rSCAN predicts that a Hf_La center in Mg6La2Si3 (P31m, #157) (1-in-12 replacement) has a density of states within about 0.4 eV of the Fermi level of 0.218 states/eV per atom.

vdW-DF-C09 gives N substituting for S (site 2 of 3) in SnPtS3Te (P3m1) (1 in 12) a density of states within about 0.4 eV of the Fermi level of 0.356 states/eV per atom.

HSE06+D3(BJ) predicts that a P_Se center in Ta3ReS6Se2 (Cm, #8) (1-in-4 replacement) (remark: doubtful: the cell isn't fully relaxed) has a density of states within about 0.4 eV of the Fermi level of 0.261 states/eV per atom.

optB88-vdW predicts that AuSnSb (F-43m) (remark: doubtful) has a density of states within about 0.4 eV of the Fermi level of 0.515 states/eV per atom.

DFT (r2SCAN) predicts that Zr2Ta3WC6 (P-3m1) has a density of states within about 0.4 eV of the Fermi level of 0.301 states/eV per atom.

DFT (PBEsol) gives a neutral Ni vacancy (next to 4 Al, 5 Co and 3 Ni) in Co2Ni3Al2 (C2/m) (28-atom cell) a density of states within about 0.4 eV of the Fermi level of 0.899 states/eV per atom, a spin polarisation near the Fermi level of -36.92 %, a net spin moment of the cell of 12.27 μB and a largest spin moment on one atom of 1.367 μB.

DFT (LDA) predicts that Pd2In3 (P-3m1, #164) has a density of states within about 0.4 eV of the Fermi level of 0.275 states/eV per atom.

optPBE-vdW gives a N_S center (site 2 of 2) in BaHf4S8 (R-3m, #166) (1-in-16 replacement) a density of states within about 0.4 eV of the Fermi level of 0.303 states/eV per atom.